Calculated properties

compound & space group & system & theory & remark & result \\
\hline
tetragonal NbMoAl$_{2}$ & P4mm & - & SevenNet-l3i5 (machine-learned potential) & - & bulk modulus 161 GPa \\
trigonal Pd$_{2}$In$_{3}$ & P-3m1 & Ir$_{Pd}$, 1 in 12 & r²SCAN & - & density of states within about 0.4 eV of the Fermi level 0.303 states/eV per atom \\
orthorhombic Co$_{3}$Si(010) slab & Cmcm & 11.0 Å film & r2SCAN+rVV10 & doubtful: it includes the strain energy of another functional's geometry & surface energy 2.68 J/m² \\
cubic MgFeIr$_{2}$(110) slab & Fm-3m & 6.4 Å film & r²SCAN & - & magnetic moment 1.03 μB per atom \\